- orthorhombic ReNb (space group Cmmm), (111)-oriented surface: GGA-PBEsol work function Φ 4.60 eV